DFT results

tetragonal RuMnTa6 [I4/mmm, No. 139] | DFT-r2SCAN | mean Bader charge (Ta): 0.33 e | mean Bader charge (Mn): -0.51 e | mean Bader charge (Ru): -1.47 e
hexagonal RuCrP [P-62m, No. 189] | DFT-r2SCAN | magnetic moment: 0.35 μB/atom
Y3AsTe3 [P63/m] | r2SCAN+rVV10 | field gradient Vzz (Te): -8.69 ×10²¹ V/m² | field gradient's asymmetry (Te): 0.33
monoclinic CsPHSe3 [C2/m, No. 12] | r2SCAN+rVV10 | mean Bader charge (Cs): 0.81 e | mean Bader charge (P): 0.46 e | mean Bader charge (H): 0.14 e | mean Bader charge (Se): -0.47 e
cubic InPd4Sb12 [Im-3, No. 204] | r2SCAN+rVV10 | formation energy: -0.22 eV/atom
LaYPd3 [Cmcm] | DFT-r2SCAN | resistivity times mean free path along worst axis: 31.6 ×10⁻¹⁶ Ω m²
rhombohedral Mn17Y2C3 [R3, No. 146] | DFT-r2SCAN | magnetisation: 0.078 T | spin polarisation at Fermi level: 0.0 %
monoclinic ScTlI4 [C2/m, No. 12] | DFT-HSE06 | calculated least direct gap: 2.10 eV | calculated band gap with spin-orbit coupling: 1.77 eV | calculated least direct gap with spin-orbit coupling: 1.93 eV
Ga3Na4Ge3O12I sodalite | DFT-r2SCAN | shear modulus: 20.3 GPa | Young's modulus: 54.5 GPa | Poisson ratio: 0.34 | density: 3.50 g/cm³ | hydrostatic bulk modulus: 57.7 GPa | universal anisotropy index: 0.52
orthorhombic Al5CuSc6 [Cmmm, No. 65] | DFT-r2SCAN | reflectance (450 nm): 51 % | reflectance (550 nm): 57 % | reflectance (633 nm): 58 % | reflectance (650 nm): 59 %
PtSc7Br12 [R-3] | r2SCAN+rVV10 | magnetic moment: 0.05 μB/atom
tetragonal AgTaHf2 [P4/mmm, No. 123] | DFT-r2SCAN | states at Fermi level with spin-orbit coupling: 0.66 per eV per atom
YPdPt2Ga2 [P-3m1] | DFT-r2SCAN | plasma frequency: 5.89 eV | rms Fermi velocity: 7.71 ×10⁵ m/s | resistivity times mean free path: 12.0 ×10⁻¹⁶ Ω m² | lowest plasma frequency: 4.32 eV | highest plasma frequency: 6.53 eV | resistivity times mean free path along best axis: 10.0 ×10⁻¹⁶ Ω m²
orthorhombic ZnAu2Ba6 [Fmmm, No. 69] | r2SCAN+rVV10 | reflectance (450 nm): 37 % | reflectance (550 nm): 48 % | reflectance (633 nm): 57 % | reflectance (650 nm): 58 %
monoclinic Pd6La2As [C2/m, No. 12] | DFT-r2SCAN | nearest neighbours (Pd–As): 2.50 Å | nearest neighbours (La–Pd): 2.97 Å
orthorhombic Ir2MnZr3 [Cmmm, No. 65] | DFT-r2SCAN | resistivity times mean free path along worst axis: 12.4 ×10⁻¹⁶ Ω m² | spin polarisation of current: 26 %